DFT results

Task: estimate the rev-vdW-DF2 result for Ca2Mg2CdCuS6 [#157] (remark: doubtful: it includes the strain energy of another functional's geometry).
Answer: E_form -1.3 eV per atom

Q: What does MACE-MPA-0 (machine-learned potential) give for MgHg4S5 [#119]?
A: The E_form is -0.4 eV per atom.